Calculated properties

PbCd2S2Te [Imm2, #44] (fixed Cd2HgS2Te cell) was studied in DFT-HSE06, where its mean nearest-neighbor separation equals 2.573 Å and its ⟨d⟩ from the Pb site to its 4 NNs equals 2.913 Å. ScBr3 [Pm-3m, #221] was studied in HISS, where its computed E_g^dir equals 4.244 eV. Experiment gives ScBr3 (R-3) an optical gap of 3.5 eV (p to d band edge, approximate, optical absorption). Within MACE-MPA-0 (machine-learned potential), PdV6Sb [Pm-3, #200] is found to have an E_form of -0.11 eV atom⁻¹. Within PET-MAD-S 1.6 (machine-learned potential), TiAg2 [P4/nmm] is found to have an elastic stiffness coefficient c44 of 63.09 GPa, a Hill-averaged Poisson ratio of 0.315, a longitudinal wave velocity of the polycrystalline aggregate of 4.386 km s⁻¹, an isotropic aggregate V_S of 2.280 km s⁻¹ and an elastic Debye temperature θ_D of 294.2 K. Within DFT-PBEsol, CdAu5 [P-62m, #189] (remark: without LO-TO splitting) is found to have a highest Γ-point phonon frequency of 151 1/cm. ZrHfSe2Te2 [P2/m] was studied in HSE12 (remark: doubtful), where its computed band gap equals 0.37 eV. Within DFT (LDA), Cu5Rh [R32, #155] is found to have a density of states N(E) averaged over approximately E_F ± 0.2 eV of 0.468 states/eV per atom. Within PET-OMat-S (machine-learned potential), Sc2RbCl7 [Cmmm, #65] ((001)-plane biaxial strain: +3%, cell clamped out of plane) is found to have a strain energy per atom of 12.94 meV atom⁻¹ and an average in-plane stress (σ_xx + σ_yy)/2 (tensile > 0) of 2.358 GPa. Within HISS+SOC, full-Heusler AuBa2Sb is found to have a wavenumber of the lowest-lying optical phonon at the Brillouin zone centre (negative if imaginary) of 40.81 1/cm. Zn2Ni2MoTi [P-3m1, #164] was studied in DFT-PBEsol, where its bulk modulus equals 185 GPa. Within PET-OMAD-S (machine-learned potential), Zn3AuPd2 [P4/mmm, #123] (ε_biax = +1.5% in the (001) plane) is found to have a cell volume per atom of 14.3 Å³ per atom. Within DD-r2SCANH, KrCl2 [P42/mnm, #136] is found to have a computed E_g^dir of 7.768 eV. AlIn4P3Sb2 [Imm2, #44] was studied in DFT-r2SCAN, where its ρ_calc equals 4.862 g/cc, its mean nearest-neighbor separation equals 2.603 Å, its lattice parameter a equals 4.288 Å, its unit cell dimension b equals 4.317 Å, its c-axis length equals 30.35 Å and its ⟨d⟩ from the P site to its 4 NNs equals 2.566 Å. Pb5Se4Te [R-3m] was studied in DFT-HSE06 (remark: doubtful), where its effective mass of electrons equals 0.14 mₑ. Within DFT-PBEsol, Ag3Ni2Ti3 [P-62m, #189] is found to have a wavenumber of the lowest-lying optical phonon at the Brillouin zone centre (negative if imaginary) of 78.31 1/cm. Hg3As2Cl2 [P-1, #2] was studied in r2SCAN+D3(BJ), where its E_form equals -0.39 eV atom⁻¹. Co4Mn [I4/m, #87] was studied in DFT-PBEsol (remark: doubtful), where its ρ_calc equals 9.390 g/cc, its mean nearest-neighbor separation equals 2.437 Å, its lattice parameter a equals 5.468 Å, its c-axis length equals 3.438 Å and its average nearest-neighbor distance around Co (CN = 12) equals 2.441 Å. Within DFT-r2SCAN, InAu2Ta2 [I4/mmm, #139] is found to have a ρλ figure of merit for c-axis transport of 14.06 10⁻¹⁶ Ω m². Within DFT-PBEsol, RhMo2 [Cmme, #67] is found to have a density of states N(E) averaged over approximately E_F ± 0.2 eV of 0.795 states/eV per atom, a direction-averaged Drude plasma frequency of 6.207 eV and a ⟨ρλ⟩ (orientational average) of 7.703 10⁻¹⁶ Ω m². IrPtSi [P4/nmm, #129] (fixed PtNiSi cell) was studied in vdW-DF-cx, where its density of states N(E) averaged over approximately E_F ± 0.2 eV equals 0.410 states/eV per atom. Al2NbTi5C4 [P3m1, #156] was studied in DFT (LDA), where its density of states N(E) averaged over approximately E_F ± 0.4 eV equals 0.346 states/eV per atom. AgNi2Ta [P4/mmm, #123] was studied in MACE-MPA-0 (machine-learned potential), where its E_form equals -0.05 eV atom⁻¹. Within DFT-r2SCAN, Sr2Ca2SbBiO [I4mm, #107] ([001] axis strained uniaxially by -1%) is found to have an average lateral strain of 0.187 %. Within DFT-HSE06, SnSr2O4 [Cmce, #64] is found to have a lattice parameter a of 5.715 Å, a unit cell dimension b of 12.47 Å, a c-axis length of 5.816 Å, a ρ_calc of 5.734 g/cc and a mean nearest-neighbor separation of 2.152 Å.